DFT results

crystal, case, method, remark, result
initially clean (100) surface of MgO after 2.8 O per nm² have each been replaced by 2 F, cell area 1.41 nm², r2SCAN+rVV10, "a rebuilt layer, which a real surface needn't reach; from a provisional projection", mean ICOHP of the intact back bonds to O before the modification (surface Mg bonded to 1 F of the added atoms) -1.39 eV; mean ICOHP of the intact back bonds to O after the modification (surface Mg bonded to 1 F of the added atoms) -1.45 eV
rearranged OH-terminated amorphous InGaZnO4 with 6.9 OH/nm² replaced by Cl, cell area 1.16 nm², r2SCAN+rVV10, "a rebuilt layer, which a real surface needn't reach; from a provisional projection; one patch of a glass that a learned potential made", mean ICOHP of the intact back bonds to O before the modification (surface In bonded to 3 Cl of the added atoms) -3.19 eV; mean ICOHP of the intact back bonds to O after the modification (surface In bonded to 3 Cl of the added atoms) -3.19 eV
"a rearranged form of bare β-Ga2O3(010), after adsorbing 10.2 H per nm²", 1.37 nm² cell, r2SCAN+rVV10, "a rebuilt layer, which a real surface needn't reach; from a provisional projection", mean ICOHP of the intact back bonds to O before the modification (surface Ga bonded to 1 H of the added atoms) -4.67 eV; mean ICOHP of the intact back bonds to O after the modification (surface Ga bonded to 1 H of the added atoms) -4.68 eV
"HBr-treated amorphous HfO2 (bare before treatment, 2.5 HBr/nm² adsorbed)", cell area 1.20 nm², r2SCAN+rVV10, "a rebuilt layer, which a real surface needn't reach; from a provisional projection; one patch of a glass that a learned potential made", mean ICOHP of the intact back bonds to O before the modification (surface Hf bonded to 1 Br of the added atoms) -5.28 eV; mean ICOHP of the intact back bonds to O after the modification (surface Hf bonded to 1 Br of the added atoms) -4.69 eV
initially pristine α-Al2O3(0001) after substitution of 2 F for each of 0.7 O atoms per nm², cell area 1.37 nm², r2SCAN+rVV10, from a provisional projection, mean ICOHP of the intact back bonds to O before the modification (surface Al bonded to 1 F of the added atoms) -4.73 eV; mean ICOHP of the intact back bonds to O after the modification (surface Al bonded to 1 F of the added atoms) -5.10 eV
"HCl/m-ZrO2(-111) at a coverage of 1.5 HCl per nm², starting from the clean surface", cell area 1.33 nm², r2SCAN+rVV10, from a provisional projection, mean ICOHP of the intact back bonds to O before the modification (surface Zr bonded to 1 Cl of the added atoms) -4.45 eV; mean ICOHP of the intact back bonds to O after the modification (surface Zr bonded to 1 Cl of the added atoms) -3.95 eV
"hydroxylated α-quartz SiO2(0001) with 9.7 geminal silanols per nm², after adsorption of 4.2 HF per nm²", cell area 1.44 nm², r2SCAN+rVV10, "a rebuilt layer, which a real surface needn't reach; from a provisional projection", mean ICOHP of the intact back bonds to O before the modification (surface Si bonded to 1 F of the added atoms) -8.92 eV; mean ICOHP of the intact back bonds to O after the modification (surface Si bonded to 1 F of the added atoms) -9.14 eV
initially bare bixbyite In2O3(111) surface after replacement of 1.7 O/nm² with Cl (2 Cl per O replaced), cell area 1.78 nm², r2SCAN+rVV10, from a provisional projection, mean ICOHP of the intact back bonds to O before the modification (surface In bonded to 1 Cl of the added atoms) -3.48 eV; mean ICOHP of the intact back bonds to O after the modification (surface In bonded to 1 Cl of the added atoms) -3.52 eV
"initially bare rutile TiO2(110), after adsorbing 1.7 HCl per nm²", 1.15 nm² cell, r2SCAN+rVV10, from a provisional projection; sensitive to the slab's thickness, mean ICOHP of the intact back bonds to O before the modification (surface Ti bonded to 1 Cl of the added atoms) -4.71 eV; mean ICOHP of the intact back bonds to O after the modification (surface Ti bonded to 1 Cl of the added atoms) -3.87 eV
"TiN(111), with a full layer of O in the places of the next N, after adsorbing 9.7 F per nm²", cell area 0.93 nm², r2SCAN+rVV10, "a rebuilt layer, which a real surface needn't reach; from a provisional projection", mean ICOHP of the intact back bonds to O before the modification (lifted surface Ti bonded to 3 F of the added atoms) -4.21 eV; mean ICOHP of the intact back bonds to O after the modification (lifted surface Ti bonded to 3 F of the added atoms) -4.17 eV
"hydroxylated rutile SnO2(110), with 4.7 terminal OH and 4.7 bridging OH per nm², after adsorbing 3.1 HF per nm²", cell area 1.29 nm², r2SCAN+rVV10, from a provisional projection; sensitive to the slab's thickness, mean ICOHP of the intact back bonds to O before the modification (surface Sn bonded to 1 F of the added atoms) -4.54 eV; mean ICOHP of the intact back bonds to O after the modification (surface Sn bonded to 1 F of the added atoms) -4.65 eV
"F-exchanged hydroxylated wurtzite ZnO(0001) (initially 5.6 bridging OH per nm², 3.7 OH per nm² converted to F)", cell area 1.08 nm², r2SCAN+rVV10, from a provisional projection; the polar slab has an unscreened field, mean ICOHP of the intact back bonds to O before the modification (surface Zn bonded to 1 F of the added atoms) -1.89 eV; mean ICOHP of the intact back bonds to O after the modification (surface Zn bonded to 1 F of the added atoms) -1.91 eV
"hydroxylated bixbyite Y2O3(111), with 3.1 bridging OH per nm², after replacing 1.0 OH per nm² by Cl", 1.94 nm² cell, r2SCAN+rVV10, from a provisional projection, mean ICOHP of the intact back bonds to O before the modification (surface Y bonded to 1 Cl of the added atoms) -3.66 eV; mean ICOHP of the intact back bonds to O after the modification (surface Y bonded to 1 Cl of the added atoms) -3.72 eV